At the r²SCAN level, tetragonal Ni₃RuSi₄Y₂ in P-4m2 shows an electrons per atom (filled shells, Y 4d) of 2.2, a band centre from the Fermi level (filled shells, Y 4d) of -2.99 eV, an electrons per atom (filled shells, Ni 3d) of 8.9, a band centre from the Fermi level (filled shells, Ni 3d) of -2.52 eV, an electrons per atom (filled shells, Ru 4d) of 7.5 and a band centre from the Fermi level (filled shells, Ru 4d) of -2.79 eV.

At the r²SCAN level, tetragonal AgAl₄Ca₂Pd₃ in P-4m2 shows an electrons per atom (filled shells, Pd 4d) of 9.4, a band centre from the Fermi level (filled shells, Pd 4d) of -3.71 eV, an electrons per atom (filled shells, Ag 4d) of 9.8, a band centre from the Fermi level (filled shells, Ag 4d) of -5.87 eV, an electrons per atom (filled shells, Al 3p) of 2.4 and a band centre from the Fermi level (filled shells, Al 3p) of -2.79 eV.

According to r²SCAN, Na8PbSi6O18 in R-3m has an electrons per atom (filled shells, Pb 6s) of 0.8, a band centre from the valence band top (filled shells, Pb 6s) of -7.41 eV, an electrons per atom (filled shells, Pb 6p) of 0.9, a band centre from the valence band top (filled shells, Pb 6p) of -3.93 eV, an electrons per atom (filled shells, Si 3p) of 0.9 and a band centre from the valence band top (filled shells, Si 3p) of -4.01 eV.

At the r²SCAN level, tetragonal Pd₁₂Sb₃Ti in P4/mmm shows an electrons per atom (filled shells, Sb 5p) of 3.1 and a band centre from the Fermi level (filled shells, Sb 5p) of -4.95 eV.

According to r²SCAN, tetragonal Au₂BiSn₂ in P4/mbm has an electrons per atom (filled shells, Bi 6s) of 1.9, a band centre from the Fermi level (filled shells, Bi 6s) of -10.84 eV, an electrons per atom (filled shells, Bi 6p) of 3.1 and a band centre from the Fermi level (filled shells, Bi 6p) of -3.16 eV.

According to r2SCAN+rVV10, monoclinic I₄KNbO in C2 has an electrons per atom (filled shells, I 5p) of 5.3 and a band centre from the valence band top (filled shells, I 5p) of -1.64 eV.

At the r2SCAN+rVV10 level, orthorhombic Fr₂PbTe₂ in Ibam shows an electrons per atom (filled shells, Pb 6s) of 2.0, a band centre from the valence band top (filled shells, Pb 6s) of -7.62 eV, an electrons per atom (filled shells, Pb 6p) of 1.9, an electrons per atom (filled shells, Te 5s) of 1.8, a band centre from the valence band top (filled shells, Te 5s) of -10.15 eV and an electrons per atom (filled shells, Te 5p) of 4.9.

At the r2SCAN+rVV10 level, monoclinic Br₄EuGe in C2 shows an electrons per atom (filled shells, Br 4p) of 5.3 and a band centre from the valence band top (filled shells, Br 4p) of -4.66 eV.

According to r²SCAN, tetragonal Ga₆LaNi in P4/mmm has an electrons per atom (filled shells, La 5d) of 2.2, a band centre from the Fermi level (filled shells, La 5d) of -2.80 eV, an electrons per atom (filled shells, La 4f) of 0.2, a band centre from the Fermi level (filled shells, La 4f) of -1.44 eV, an electrons per atom (filled shells, Ni 3d) of 8.9 and a band centre from the Fermi level (filled shells, Ni 3d) of -2.16 eV.

At the r²SCAN level, tetragonal AgAuCuZn in I-4m2 shows an electrons per atom (filled shells, Cu 3d) of 9.8, a band centre from the Fermi level (filled shells, Cu 3d) of -2.64 eV, an electrons per atom (filled shells, Ag 4d) of 9.9, a band centre from the Fermi level (filled shells, Ag 4d) of -5.26 eV, an electrons per atom (filled shells, Au 5d) of 9.8 and a band centre from the Fermi level (filled shells, Au 5d) of -5.05 eV.

At the r²SCAN level, hexagonal C₂GeSiTi₄ in P-6m2 shows an electrons per atom (filled shells, Ti 3d) of 2.9, a band centre from the Fermi level (filled shells, Ti 3d) of -2.67 eV, an electrons per atom (filled shells, Ge 4s) of 1.5, a band centre from the Fermi level (filled shells, Ge 4s) of -8.77 eV, an electrons per atom (filled shells, Ge 4p) of 2.9 and a band centre from the Fermi level (filled shells, Ge 4p) of -3.28 eV.

According to r2SCAN+rVV10, monoclinic C₂H₅O₆P in P2₁/c has an electrons per atom (filled shells, C 2p) of 2.2, a band centre from the valence band top (filled shells, C 2p) of -5.08 eV, an electrons per atom (filled shells, H 1s) of 0.5, a band centre from the valence band top (filled shells, H 1s) of -5.87 eV, an electrons per atom (filled shells, P 3p) of 1.1 and a band centre from the valence band top (filled shells, P 3p) of -5.57 eV.

According to r²SCAN, rhombohedral Ni₃SSe₃V in R3m has an electrons per atom (filled shells, Ni 3d) of 8.7, a band centre from the Fermi level (filled shells, Ni 3d) of -1.94 eV, an electrons per atom (filled shells, V 3d) of 4.0, a band centre from the Fermi level (filled shells, V 3d) of -2.50 eV, an electrons per atom (filled shells, Se 4p) of 4.5 and a band centre from the Fermi level (filled shells, Se 4p) of -3.94 eV.

At the r²SCAN level, tetragonal Ge₄La₂Pt₃V in P-4m2 shows an electrons per atom (filled shells, Pt 5d) of 8.9, a band centre from the Fermi level (filled shells, Pt 5d) of -3.91 eV, an electrons per atom (filled shells, Ge 4s) of 1.4, a band centre from the Fermi level (filled shells, Ge 4s) of -9.02 eV, an electrons per atom (filled shells, Ge 4p) of 2.9 and a band centre from the Fermi level (filled shells, Ge 4p) of -3.44 eV.

At the r²SCAN level, lanthanum ytterbium oxide perovskite shows an electrons per atom (filled shells, La 5d) of 1.2, a band centre from the valence band top (filled shells, La 5d) of -2.93 eV, an electrons per atom (filled shells, La 4f) of 0.2, a band centre from the valence band top (filled shells, La 4f) of -2.12 eV, an electrons per atom (filled shells, Yb 5d) of 1.1 and a band centre from the valence band top (filled shells, Yb 5d) of -3.04 eV.

At the r²SCAN level, AuCu3-type Tl₃Tm shows an electrons per atom (filled shells, Tm 5d) of 2.1, a band centre from the Fermi level (filled shells, Tm 5d) of -2.27 eV, an electrons per atom (filled shells, Tl 6s) of 1.3, a band centre from the Fermi level (filled shells, Tl 6s) of -6.31 eV, an electrons per atom (filled shells, Tl 6p) of 1.8 and a band centre from the Fermi level (filled shells, Tl 6p) of -3.04 eV.

At the r²SCAN level, Sr2PtGa4Ge3 in P-4m2 shows an electrons per atom (filled shells, Pt 5d) of 9.1, a band centre from the Fermi level (filled shells, Pt 5d) of -3.21 eV, an electrons per atom (filled shells, Ga 4s) of 1.2, a band centre from the Fermi level (filled shells, Ga 4s) of -6.59 eV, an electrons per atom (filled shells, Ga 4p) of 2.2 and a band centre from the Fermi level (filled shells, Ga 4p) of -4.03 eV.

According to r2SCAN+rVV10, C5H8ClN3 in C2/m has an electrons per atom (filled shells, Cl 3p) of 5.7 and a band centre from the valence band top (filled shells, Cl 3p) of -1.50 eV.

At the r²SCAN level, tetragonal Fe₂Ga₂IrPtTi₂ in P-4m2 shows an electrons per atom (filled shells, Ti 3d) of 2.9, a band centre from the Fermi level (filled shells, Ti 3d) of -2.53 eV, an electrons per atom (filled shells, Fe 3d) of 6.9, a band centre from the Fermi level (filled shells, Fe 3d) of -1.73 eV, an electrons per atom (filled shells, Ir 5d) of 8.0 and a band centre from the Fermi level (filled shells, Ir 5d) of -3.59 eV.

At the r2SCAN+rVV10 level, CuInP2Se6 in P-31c shows an electrons per atom (filled shells, Se 4p) of 4.4 and a band centre from the valence band top (filled shells, Se 4p) of -3.39 eV.

According to r2SCAN+rVV10, triclinic C₁₈H₁₃Br₃N₂O in P-1 has an electrons per atom (filled shells, N 2p) of 3.4, a band centre from the valence band top (filled shells, N 2p) of -4.75 eV, an electrons per atom (filled shells, Br 4p) of 5.1 and a band centre from the valence band top (filled shells, Br 4p) of -2.21 eV.

According to r²SCAN, Sc2RhAl in P4/mmm has an electrons per atom (filled shells, Sc 3d) of 1.9, a band centre from the Fermi level (filled shells, Sc 3d) of -2.08 eV, an electrons per atom (filled shells, Rh 4d) of 8.4, a band centre from the Fermi level (filled shells, Rh 4d) of -2.65 eV, an electrons per atom (filled shells, Al 3p) of 2.5 and a band centre from the Fermi level (filled shells, Al 3p) of -2.47 eV.

According to r²SCAN, triclinic FeGaY₄ in P-1 has an electrons per atom (filled shells, Y 4d) of 2.0, a band centre from the Fermi level (filled shells, Y 4d) of -1.40 eV, an electrons per atom (filled shells, Fe 3d) of 6.8, a band centre from the Fermi level (filled shells, Fe 3d) of -2.35 eV, an electrons per atom (filled shells, Ga 4s) of 1.3 and a band centre from the Fermi level (filled shells, Ga 4s) of -6.15 eV.

At the r2SCAN+rVV10 level, CsPrS2 in P63/mmc shows an electrons per atom (filled shells, Cs 5p) of 6.0, a band centre from the valence band top (filled shells, Cs 5p) of -7.65 eV, an electrons per atom (filled shells, Pr 5d) of 1.7, an electrons per atom (filled shells, S 3p) of 4.9 and a band centre from the valence band top (filled shells, S 3p) of -1.08 eV.

According to r²SCAN, orthorhombic Cr₃Cu₂HfS₈ in Pmna has an electrons per atom (filled shells, Cu 3d) of 9.6, a band centre from the Fermi level (filled shells, Cu 3d) of -2.04 eV, an electrons per atom (filled shells, Cr 3d) of 4.7, a band centre from the Fermi level (filled shells, Cr 3d) of -2.33 eV, an electrons per atom (filled shells, Hf 5d) of 2.6 and an electrons per atom (filled shells, S 3p) of 4.7.

According to r²SCAN, trigonal Eu₃H₁₂Ir₂ in P-3m1 has an electrons per atom (filled shells, H 1s) of 1.1 and a band centre from the valence band top (filled shells, H 1s) of -5.68 eV.

At the r²SCAN level, orthorhombic Al₄BaRu in Pmma shows an electrons per atom (filled shells, Ba 5p) of 5.9, a band centre from the Fermi level (filled shells, Ba 5p) of -13.58 eV, an electrons per atom (filled shells, Ru 4d) of 7.8, a band centre from the Fermi level (filled shells, Ru 4d) of -2.42 eV, an electrons per atom (filled shells, Al 3p) of 2.2 and a band centre from the Fermi level (filled shells, Al 3p) of -2.98 eV.

At the r²SCAN level, orthorhombic Sn₄Sr₃ in Cmcm shows an electrons per atom (filled shells, Sn 5s) of 1.6, a band centre from the Fermi level (filled shells, Sn 5s) of -7.21 eV, an electrons per atom (filled shells, Sn 5p) of 3.3 and a band centre from the Fermi level (filled shells, Sn 5p) of -2.15 eV.

According to r2SCAN+rVV10, Y3BiTe2 in Immm has an electrons per atom (filled shells, Y 4d) of 2.2, an electrons per atom (filled shells, Bi 6s) of 1.6, a band centre from the Fermi level (filled shells, Bi 6s) of -11.68 eV, an electrons per atom (filled shells, Bi 6p) of 3.9, a band centre from the Fermi level (filled shells, Bi 6p) of -3.06 eV and an electrons per atom (filled shells, Te 5s) of 1.6.

At the r2SCAN+U+rVV10 level, triclinic Au₂F₈Mn in P-1 shows an electrons per atom (filled shells, Mn 3d) of 4.8, a band centre from the valence band top (filled shells, Mn 3d) of -3.62 eV, an electrons per atom (filled shells, Au 5d) of 8.9, a band centre from the valence band top (filled shells, Au 5d) of -3.15 eV, an electrons per atom (filled shells, F 2p) of 5.6 and a band centre from the valence band top (filled shells, F 2p) of -4.21 eV.

According to r2SCAN+U, monoclinic CoCsF₃ in C2/m has an electrons per atom (filled shells, Cs 5p) of 6.0, a band centre from the valence band top (filled shells, Cs 5p) of -6.31 eV, an electrons per atom (filled shells, Co 3d) of 7.1, a band centre from the valence band top (filled shells, Co 3d) of -2.25 eV, an electrons per atom (filled shells, F 2p) of 5.8 and a band centre from the valence band top (filled shells, F 2p) of -3.42 eV.

According to r²SCAN, trigonal BiHfPZr in P-3m1 has an electrons per atom (filled shells, Bi 6p) of 3.6, a band centre from the Fermi level (filled shells, Bi 6p) of -2.79 eV, an electrons per atom (filled shells, P 3p) of 3.7 and a band centre from the Fermi level (filled shells, P 3p) of -4.27 eV.